MS-PBEl predicts that a neutral sulfur vacancy defect (site 7 of 7) in monoclinic Mg4 S7 Se1 Zn4 [Pm] (32-atom host supercell, chemical potentials taken from the elemental phases) (remark: doubtful: it includes the strain energy of another functional's geometry) has a formation energy of 4.02 eV. HSE06 predicts that a neutral Cl vacancy in Sb3O4Cl [P2/c] (32-atom cell, from the pure elements) has a formation energy of 3.19 eV. PBEsol predicts that a neutral zinc vacancy defect in trigonal Ca1 Ge1 Zn1 [P31m] (27-atom host supercell, chemical potentials taken from the elemental phases) has a formation energy of 1.17 eV. PBEsol gives a neutral tin vacancy defect (next to 2 Ge and 2 Sn) in orthorhombic Ge1 Si2 Sn1 [Pmm2] (32-atom host supercell, chemical potentials taken from the elemental phases) a formation energy of 0.44 eV. r²SCAN gives a neutral B-on-Al antisite (site 1 of 5) in Al5BN3As3 [P3m1] (48-atom cell, from the pure elements) a formation energy of 4.15 eV. PBEsol predicts that a neutral cobalt vacancy defect in hexagonal Co3 Ru3 W2 [P-6m2] (24-atom host supercell, chemical potentials taken from the elemental phases) has a formation energy of 2.66 eV. HSE06 predicts that a neutral ruthenium vacancy defect in monoclinic Li1 O6 Ru1 Sc2 [P2$_1$/c] (40-atom host supercell, chemical potentials taken from the elemental phases) (remark: not the ground state; doubtful: it includes the strain energy of another functional's geometry) has a formation energy of 11.11 eV. LDA gives a neutral arsenic vacancy defect in trigonal As1 Ga6 N2 P3 [P3m1] (48-atom host supercell, chemical potentials taken from the elemental phases) (remark: doubtful: it includes the strain energy of another functional's geometry) a formation energy of 2.30 eV. r²SCAN gives a neutral Ca vacancy (site 3 of 3) in Ca5In [P4/mmm] (24-atom cell, Ca-rich) a formation energy of 1.25 eV. HSE06 predicts that a neutral molybdenum vacancy defect (site 1 of 5) in tetragonal Al1 Mo14 W1 [P4/mmm] (32-atom host supercell, chemical potentials taken from the elemental phases) (remark: doubtful: it includes the strain energy of another functional's geometry) has a formation energy of 4.61 eV. r²SCAN predicts that a neutral carbon vacancy defect (site 2 of 4) in monoclinic C7 Hf6 V1 [C2/m] (42-atom host supercell, chemical potentials taken from the elemental phases) has a formation energy of 1.37 eV. LDA gives a neutral N vacancy in Hf3N [P6322] (24-atom cell, Hf-rich) (remark: doubtful: it includes the strain energy of another functional's geometry) a formation energy of 0.51 eV. optB88-vdW predicts that a neutral Sn vacancy (7-fold site) in Rh3Sn7 [Im-3m] (40-atom cell, Sn-rich) (remark: doubtful: it includes the strain energy of another functional's geometry) has a formation energy of 0.14 eV. PBEsol predicts that a neutral Pb vacancy (next to 4 Se and 2 Te) in Pb6SSe2Te3 [P1] (24-atom cell, from the pure elements) has a formation energy of 2.00 eV. MS-PBEl predicts that a neutral rubidium vacancy defect in orthorhombic Ag1 Br3 Cl1 Rb2 [Amm2] (28-atom host supercell, chemical potentials taken from the elemental phases) (remark: doubtful: it includes the strain energy of another functional's geometry) has a formation energy of 3.76 eV. r2SCAN+SOC gives a neutral Ba vacancy in BaSi [Pnma] (32-atom cell, Si-rich) a formation energy of 1.06 eV. PET-OMat-S (machine-learned potential) gives a neutral P vacancy (site 2 of 3) in La2Rh3ZnP4 [P-4m2] (30-atom cell, from the pure elements) a formation energy of 1.65 eV. MACE-MPA-0 (machine-learned potential) gives a neutral carbon vacancy defect in tetragonal Bi1 C1 Ca1 La2 [P4/mmm] (30-atom host supercell, chemical potentials taken from the elemental phases) a formation energy of 0.84 eV. rVV10 gives a neutral tellurium antisite on the tungsten site (site 1 of 2) in orthorhombic Mo1 Te8 Ti1 W2 [Pmm2] (24-atom host supercell, chemical potentials taken from the elemental phases) a formation energy of 2.11 eV. OFR2 predicts that a neutral titanium antisite on the indium site (site 1 of 2) in rhombohedral Ca1 In2 O6 Ti1 [R3] (40-atom host supercell, chemical potentials taken from the elemental phases) (remark: doubtful: it includes the strain energy of another functional's geometry) has a formation energy of -3.38 eV. HSE06 predicts that a neutral Al-on-In antisite in In2Al5Sb7 [Imm2] (28-atom cell, from the pure elements) (remark: doubtful: it includes the strain energy of another functional's geometry) has a formation energy of -0.17 eV. LDA predicts that a neutral Cu-on-Sc antisite (next to 3 Cu, 4 Ni and 1 Pd) in Sc4PdNi2Cu [R-3m] (32-atom cell, from the pure elements) (remark: doubtful: it includes the strain energy of another functional's geometry) has a formation energy of 1.63 eV. HSE06 predicts that a neutral rhodium antisite on the gallium site (8-fold site) in tetragonal Cu1 Ga2 Rh4 Y1 [P4/mmm] (32-atom host supercell, chemical potentials taken from the elemental phases) (remark: doubtful: it includes the strain energy of another functional's geometry) has a formation energy of 4.03 eV. r²SCAN predicts that a neutral zirconium antisite on the copper site in cubic Cu1 Ni4 Zr1 [F-43m] (24-atom host supercell, chemical potentials taken from the elemental phases) has a formation energy of -0.42 eV. r²SCAN predicts that a neutral aluminum antisite on the cadmium site in tetragonal Al2 Cd1 Te4 [P-42m] (28-atom host supercell, chemical potentials taken from the elemental phases) (remark: doubtful) has a formation energy of 1.12 eV. PBEsol gives a neutral carbon interstitial defect in tetragonal Ag1 Au5 [P4/mmm] (in the silver-rich limit, using a cell of 24 atoms) a formation energy of 4.31 eV. r2SCAN+rVV10 predicts that a neutral lithium interstitial defect in orthorhombic Ca1 Fe1 Ga1 O4 [Cmcm] (28-atom host supercell, chemical potentials taken from the elemental phases) (remark: doubtful: it includes the strain energy of another functional's geometry) has a formation energy of -0.81 eV. PET-OMAD-S (machine-learned potential) gives a neutral Te vacancy (next to 4 Zn) in CdHg3Zn4Te8 [Pmm2] (32-atom cell, from the pure elements) a formation energy of 3.11 eV. HSE06 gives a neutral scandium antisite on the gallium site in orthorhombic Ga1 N4 Sc3 [Cmmm] (32-atom host supercell, chemical potentials taken from the elemental phases) (remark: doubtful: it includes the strain energy of another functional's geometry) a formation energy of -4.25 eV. PBEsol+D3(BJ) gives a neutral native antimony interstitial in monoclinic Ca1 Sb3 [C2/m] (in the antimony-rich limit, using a cell of 32 atoms) (remark: doubtful: it includes the strain energy of another functional's geometry) a formation energy of 0.51 eV. SevenNet-0 (machine-learned potential) gives a neutral Sb-on-P antisite (site 1 of 2) in Al6P2As3Sb [Pm] (72-atom cell, from the pure elements) a formation energy of 1.07 eV. PET-OMAD-S (machine-learned potential) predicts that a neutral tantalum antisite on the titanium site in orthorhombic Mo4 Ta1 Ti1 [Cmmm] (36-atom host supercell, chemical potentials taken from the elemental phases) has a formation energy of 0.10 eV.